At the LAK level, GaPtSc in Pnma, #62 (remark: not checked against measurements) shows a total Fermi surface area, summed over both spins of 22.3 Å⁻², an average Fermi velocity of 6.19 ×10⁵ m/s and an electronic density of states at the Fermi energy, N(EF) of 0.421 states/(eV atom).